Calculated properties

Cs2KMnF6 (I4/mmm) / r2SCAN+U+rVV10 / E_form -3.05 eV per atom
CaNiAsH (P4/nmm) / r2SCAN / E_form -0.74 eV per atom